## m-HfO2(001) on a-SiO2, Hf atom (bonded to 6 O at 2.04 to 2.37 Å; 2.1 Å from the defect's centre; 1.5 Å into the monoclinic HfO2 from the interface) at an O vacancy (charge -2; 3.4 Å into the monoclinic HfO2 from the interface) in a stack
r²SCAN ΔSCF on HSE06 geometries results
remark: atoms' shifts narrowly missed their lab check; one small model of the interface; the frozen core made Hf's shifts 21% too large in test molecules
core-level Hf 4f binding-energy shift (relative to the mean line inside the monoclinic HfO2 without the defect): -2.08 eV

## monoclinic ZrO2 (P21/c) alloyed with Ba and Nb at 6.25% and 12.5% of the metal sites, respectively, stress-free, Zr26Nb4Ba2O64 SQS supercell, one configuration
r²SCAN+rVV10 results
remark: not checked against measurements
energy relative to the polar Pca21 phase: -39.9 meV per formula unit

## gas-phase GeH4 + NH2 → GeH3 + NH3 abstraction transition state, S = 1/2 pathway
ωB97X-D3(BJ) results
magnitude of the imaginary frequency: 517 cm-1
total Hirshfeld charge on the first reactant's atoms: 0.04 e
net spin population on the first reactant's atoms: 0.26

## monoclinic HfO2 (space group P21/c), F on O's site next to La on Hf's site, charge -1, spin 1/2, on the O site with 3 Hf at a mean 2.08 Å, about C1 symmetry, nucleus: La with 6 O at 2.22 to 2.43 Å and 1 F at 2.34 Å, part of the defect, 4.23 Å from the atom with the most spin
DD-PBE0 on HSE06 geometries results
remark: this charge is never the stable one
net spin on the atom (in its Voronoi cell): 0.000 electrons

## 2H-MoS2 (P63/mmc) substitutionally doped with oxygen to 7.7×10²⁰ cm⁻³ (2.08% of the sulfur sites), bulk layered host at its undoped r2SCAN+rVV10 lattice constants, regularly spaced neutral dopants, without spin-orbit effects
TASK on r²SCAN+rVV10 geometries results
remark: not checked against measurements
shift of the valence band edge on doping (aligned at the host's cores): 0.022 eV
spectral weight kept by the valence band edge: 98 %
share of the valence band edge on O: 1.0 %
shift of the conduction band edge on doping (aligned at the host's cores): 0.030 eV
spectral weight kept by the conduction band edge: 97 %
share of the conduction band edge on O: 0.4 %

## aluminum arsenide (space group F-43m, No. 216), uniaxial tension along [100] superimposed on a constant hydrostatic tensile stress of 2 GPa, other stress components relaxed, stress and strain relative to the hydrostatic state
DFT (r2SCAN) results
volume change (at 1% tensile strain): 0.4 %
volume change (at 2.5% tensile strain): 1.0 %
volume change (at 5% tensile strain): 2.1 %
volume change (at 7.5% tensile strain): 3.4 %
volume change (at 10% tensile strain): 4.6 %
volume change (at 12.5% tensile strain): 6.2 %

## P42/nmc tetragonal ZrO2, Ho on 18.8% of cation sites, compensating O vacancies on 4.69% of O sites, stress-free, Zr26Ho6O61 SQS supercell, one configuration
r²SCAN+rVV10 results
remark: nearer to cubic than to tetragonal
volume per cation site: 34.01 Å³

## amorphous In-Ga-Zn oxide (In:Ga:Zn = 5:1:3), O atom (of those within 4 Å) whose 1s level changes most at an O vacancy (charge +2)
LAK on r²SCAN geometries results
remark: such values missed their lab check; a learned potential made the glass; some sites aren't minima in HSE06; some sites include a lasting rearrangement of the glass
size of the quadrupole coupling C_Q of ¹⁷O (mean over 27 sites): 3.05 MHz
size of the quadrupole coupling C_Q of ¹⁷O (lowest of 27 sites): 1.32 MHz
size of the quadrupole coupling C_Q of ¹⁷O (highest of 27 sites): 5.64 MHz
scatter (1σ) of the size of the quadrupole coupling C_Q of ¹⁷O (over 27 sites): 1.32 MHz
size of the quadrupole coupling C_Q of ¹⁷O (mean over the 6 sites where it's bonded to 2 In and 2 Zn): 2.36 MHz
size of the quadrupole coupling C_Q of ¹⁷O (mean over the 5 sites where it's bonded to 3 In and 1 Zn): 1.90 MHz

## (2×1)-reconstructed Si0.5Ge0.5(100) surface with each dimer atom terminated by one hydrogen atom, etch step Cl2(g) → Cl (on the site's neighbour Ge) + Cl (on the site's own Si), with the surface's Si-Ge parted (the first reaction of Cl2 near the Si-Si back bond of (*Ge)(*GeH)(*Si)SiH), at a site with one Si that starts bonded to H at 1.49, Si at 2.36, Ge at 2.40 and Ge at 2.45 Å, 1.22 nm² cell
RPBE//r²SCAN+rVV10 results
remark: r2SCAN+rVV10 missed its lab check on barriers; another bond may react more easily; one random arrangement of the alloy
activation barrier (from the adsorbed state): 0.36 eV
transition-state energy (relative to the separated reactants): 0.44 eV
reverse barrier: 2.84 eV
overall barrier (largest rise from any state to a later one): 0.44 eV

## amorphous indium-gallium oxide (3:1 In:Ga), O atom (bonded to 2 In and 1 Ga; 3.70 Å from the defect) at an O vacancy (charge +2; the missing O was bonded to 3 In; nearest metals In at 2.2 Å, In at 2.3 Å, In at 2.4 Å, Ga at 3.6 Å and Ga at 3.8 Å)
DFT (r2SCAN) results
remark: not checked against measurements; a learned potential made the glass; includes a lasting rearrangement of the glass; without the cell's charged background, about 0.2 eV higher per unit of positive charge; with the core hole its sign may differ
initial-state O 1s binding-energy shift (relative to its element's mean in the defect-free film): -0.18 eV
initial-state O 1s binding-energy shift (relative to the same atom without the defect): -0.02 eV

## O-vacancy defect in an a-In-La-O film composition of In:La = 5:1 (atomic)
DFT (r2SCAN) results
remark: a learned potential made the glass; not checked against measurements; the RPA puts such levels lower in energy; some of its traps are shallow in r2SCAN, and may ionise in a larger cell; at some sites another trap is over 1 eV lower
standard deviation over sites of the transition level (+2/0): 0.44 eV
standard deviation over sites of the transition level (+2/0, after any downhill hop at each charge): 0.45 eV
standard deviation over sites of the transition level (+2/0, with both charges kept at one site): 0.50 eV

## polar orthorhombic (Pca21) HfO2 with Al on 9.38% of the cation sites and V on 9.38% of the cation sites, stress-free, Hf26Al3V3O64 SQS supercell, one configuration
DFT (PBEsol) results
remark: not checked against measurements
mean optical permittivity: 5.41